* cobalt disilicide (CoSi2), open step edge parallel to [11-2] between (111) terraces, CaF2 type, unreconstructed, intact Si-Co-Si terrace layer, step height 1 layer, vicinal plane (153), terrace width 5.6 Å, 3rd lowest-energy edge (PBEsol, midpoint μ), min. CN = 4 at Co, ΔN_Si = −1 per period vs. bulk + terraces: GGA-PBEsol decrease in step formation energy per step period upon structural relaxation 135 meV, excess broken bonds over the flat terrace per repeat unit of the step edge (bond length ≤ 2.76 Å) 4, translational period parallel to the ledge 6.51 angstrom, h_step 3.07 angstrom